Computed values

formula; symmetry; system; theory; remark; WF [eV]
La2ScZn(110); #99; film thickness 7.5 Å; DFT (PBEsol); -; 3.11
MgPdRhSc(110); #216; film thickness 4.5 Å; hybrid DFT (HSE06); -; 3.87
Cs3PtO4; I4/mmm; (100) surface, 10.1 Å film; DFT (PBEsol); -; 4.34
InNi2Zr2(110); #65; film thickness 3.8 Å; DFT (LDA); -; 3.85
C3MoTi2(001); #62; film thickness 9.1 Å; DFT (r2SCAN); -; 4.14
CoMg2Sc2(001); #139; film thickness 10.0 Å; DFT (PBEsol); -; 3.38
Nb2Te6Zr; #12; two-dimensional (2D) nanosheet, 1 monolayer; optB86b-vdW; -; 4.87
InPd3(0001); #194; film thickness 6.8 Å; DFT (r2SCAN); -; 4.79
Zr3CoBi; P21/m; (001) surface, 13.9 Å film; HSEsol; -; 3.34
In2MgSr8(001); #71; film thickness 16.1 Å; hybrid DFT (HSE06); -; 2.90
RhNiCu2; I-4m2; (100) surface, 3.6 Å film; DFT (LDA); doubtful; 5.15
BRh(10-10); #194; film thickness 11.6 Å; DFT (PBEsol); -; 4.49
Mo2PtTi3(110); #123; film thickness 6.7 Å; DFT (r2SCAN); -; 4.44
In2La4O(100); #139; film thickness 9.8 Å; DFT (PBEsol); -; 2.76
GaNSr(100); #129; film thickness 7.5 Å; mBEEF; -; 2.41
Sr4Sb2N; -; (100) film, about 10 Å thick (on the ordered crystal's own axes), with Bi for the outermost Sb; DFT (r2SCAN); -; 3.68